First-principles data

FeAl3N4 (space group #156) | r2SCAN | magnetisation with non-collinear order allowed: 0.00 T | net magnetization per magnetic atom after relaxation of the spin directions: 0.00 Bohr magnetons
PtGa2SiS6 (space group #84) | r²SCAN+rVV10 | computed energy band gap: 1.32 eV
In2RuVO8 (space group #13) | r2SCAN | largest local moment: 1.39 Bohr magnetons | spontaneous magnetization: 0.00 T | energetic preference for ferromagnetism over the lowest-lying alternative ordering: -55 meV per magnetic atom
dichromium pentoxide (space group #59) | r²SCAN+U | average volume per atom: 13.2 Å³/atom
TiNb2Al (space group #225) | r2SCAN | magnetization M: 0.43 μ_B/atom
Li4NiCu22 (space group #216), along: 1 0 0 | r2SCAN | theoretical tensile strength σ_max in the cubic [001] direction: 19.2 GPa | critical tensile strain ε_c at peak stress: 24 %
(1 1 3)-oriented LaTh3Cr8Si8 surface (space group #123) | PBEsol | surface energy σ: 1.78 J/m2
CoGaGe2 (space group #166) | r2SCAN | calculated density: 6.84 g cm⁻³ | energy above the convex hull of competing phases: 94 meV/atom | cohesive energy (E_coh): 3.84 eV atom⁻¹ | DOS at E_F: 0.30 per eV per atom
Fe7Co3Al10 (space group #123) | r²SCAN+DMFT at 600 K with a fixed double counting | magnetic-ion share of the DMFT DOS at the gap edge where that share is smaller (0 if gapless or if a wide band sets the gap): 0.00 %
low-temperature orthorhombic La2NiO4 | r²SCAN+U | calculated density: 6.96 g cm⁻³ | energy above the convex hull of competing phases: 10 meV/atom; vs experimental value: La2NiO4 (Fmmm): density 7.02 g/cm³ (powder, 298 K, from literature cell parameters, X-ray density)
InSiTe3 (space group #148) | r²SCAN+rVV10 | bulk modulus B: 27 GPa
Cr2Sn (space group #69) | r2SCAN | calculated density: 6.84 g cm⁻³ | cohesive energy (E_coh): 3.26 eV atom⁻¹ | DOS at E_F: 0.28 per eV per atom
CaZn2O3 (space group Imm2) | r2SCAN | average volume per atom: 12.6 Å³/atom
Bi4Te5 (space group #12) | r²SCAN+rVV10 | calculated density: 7.80 g cm⁻³ | energy above the convex hull of competing phases: 20 meV/atom | cohesive energy (E_coh): 2.75 eV atom⁻¹ | DOS at E_F: 0.05 per eV per atom
PdGaF7 (space group #5) | r²SCAN+rVV10 | magnetization M: 0.00 μ_B/atom
(1 0 -1)-oriented SrCaVWO6 surface (space group #2) | r2SCAN | surface energy σ: 1.36 J/m2
RbMo3Se3 (space group #176) | HSE06 | computed direct band gap: 0.42 eV
TaPt2B (space group Cmcm), no spin | r2SCAN | ΔH_f: -0.56 eV atom⁻¹
GeSi2Te5 (space group #14) | r²SCAN+rVV10 | computed direct band gap: 1.10 eV
GeMoO5 (space group C2/m) | r²SCAN+rVV10 | ΔH_f: -1.89 eV atom⁻¹
Sc3Se3S (space group #15) | r²SCAN+rVV10 | ΔH_f: -2.04 eV atom⁻¹
Mn3Se2S (space group #59) | r²SCAN+rVV10 | calculated density: 5.30 g cm⁻³ | energy above the convex hull of competing phases: 7 meV/atom | cohesive energy (E_coh): 4.12 eV atom⁻¹
AgBi2SbO6 (space group #4) | r²SCAN+rVV10 | ΔH_f: -1.27 eV atom⁻¹
L21 Ru2FeSn | r2SCAN | shear elastic modulus: 101 GPa | E-modulus: 263 GPa